{"formula": "L21 Ni2HfGa", "xc": "DFT-r2SCAN", "real permittivity ε′ at 633 nm": 7.4, "absorptive part ε2 of the complex permittivity for 633 nm light": 17}
{"formula": "monoclinic Cl6 Cs2 K1 Pu1", "sg": "P21/c, No. 14", "xc": "DFT-HSE06", "computed bandgap energy [eV]": 3.8}